DFT results

* C12H8Br2S in Pc, monoclinic: r²SCAN+rVV10 conduction-band density-of-states effective mass 7.8 m_e, effective density of states for electrons at room temperature 5.4e+20 cm⁻³, E_CB2 − E_CB1 0.00 eV, effective mass of holes 5.1 m_e, m*_DOS,h 5.4 m_e, effective density of states in the valence band at room temperature 3.2e+20 cm⁻³